Compound & System & Theory & Remark & Result \\
\hline
clean (100) surface of TiN & reaction SiMe2Cl2 → SiMe2Cl* + Cl* (SiMe2Cl2 = dichlorodimethylsilane), lateral cell area: 1.16 nm² & r²SCAN+rVV10 & - & QTAIM charge of the reacting Ti atom at the transition state 1.87 e; QTAIM charge of the reacting Si atom at the transition state 2.96 e; QTAIM charge of the reacting Cl atom at the transition state -0.76 e \\
Si-I & N-As pair (NSi–AsSi), charge 0, atom: Si with 1 N at 1.83 Å and 3 Si at 2.35 to 2.43 Å, 1.8 Å from the defect & HSE06 ΔSCF on r²SCAN geometries & such values missed their lab check; one k-point can split like atoms by about 0.3 eV; the frozen core may make Si's shifts 10 to 20% too large & Si 2p XPS chemical shift relative to the defect-free host 0.95 eV \\
bare RuAl (110) substrate & C atom (bonded to O and S, and to 2 Ru of the surface) of intact adsorbed COS, at a coverage of 1.00/nm² & r²SCAN ΔSCF on r²SCAN+rVV10 geometries & its lab check passed, but had no case like this; at best metastable, as a reacted form is lower & C 1s BE (vs. E_F, one-point calibration to experiment) 285.40 eV \\
gas-phase reaction AlCp3 + H2O → AlCp2(OH) + CpH & - & r²SCAN-D4//PBE0-D3(BJ) & not checked against measurements & 298 K reaction enthalpy -76.6 kJ mol⁻¹ \\
interstitial H near the interface between nitrided SiO2 and the polar faces of 4H-SiC & 1.5 Å into the amorphous SiO2 from interface 1, the Si face, (0001), of 4H-SiC against nitrided SiO2, bonded to 1 C at charge +2, bonded to 1 C at charge -1 & DFT-HSE06 & one site in one model; includes a wider rearrangement of the stack; this method missed its lab check & ε(0/-1) − E_VBM, 4H-SiC 2.78 eV; 0/-1 transition level below the CBM of 4H-SiC 0.35 eV; ε(0/-1) − E_VBM, a-SiO2 5.33 eV; trap level (0/-1) below E_C of a-SiO2 2.14 eV \\
a-InGaZnO4 & Ga atom (neighbours O at 1.84, 1.84 and 1.87 Å; nearest metal Zn at 2.85 Å; 1.67 Å from the defect) with the most spin in its sphere at an O vacancy (charge +1; the missing O was bonded to 1 In, 1 Ga and 1 Zn; nearest metals Ga at 1.7 Å, Zn at 2.1 Å, In at 2.2 Å, Zn at 2.8 Å and Zn at 3.0 Å) & DFT-r2SCAN & a learned potential made the glass; this form is never the stable one in HSE06 & local s spin magnetization inside the PAW sphere 0.085 electrons; p-projected spin density integrated over the atomic PAW sphere 0.104 electrons; d spin density integrated over the atom's PAW sphere 0.007 electrons \\
6-atom Ni cluster on a θ-TaN(0001) slab whose next N plane is replaced entirely by NH & lowest-energy geometry found, no chemical reaction with the support & r²SCAN+rVV10 & this method missed its lab check; a lower flat form between the capping groups may have been missed; a larger cell may hold a lower, longer shape; rests on an intact structure that is metastable against reacting with the surface; the program warned about an electronic state; the slab's magnetism may be an artefact; a cluster changed between flat and heaped in this method; an idealized termination & E_b = [n E_adatom/slab − E_cluster/slab − (n − 1) E_slab]/n 0.32 eV; detachment energy of one atom to an isolated adatom 0.69 eV; energy per atom relative to the bulk metal 1.88 eV; binding energy per atom relative to free atoms (positive = bound) 2.96 eV; splitting energy into 4-atom + 2-atom adsorbed clusters 1.08 eV \\
gas-phase reaction GeH2(NH3) → GeH2 + NH3 & - & a collision-limit estimate on ωB97M(2)//PBE0-D3(BJ) & not checked against measurements & upper limit of log10 k∞ (k∞ in s⁻¹) at 200 °C 6.5; upper limit of log10 k∞ (k∞ in s⁻¹) at 300 °C 8.2; upper limit of log10 k∞ (k∞ in s⁻¹) at 400 °C 9.4 \\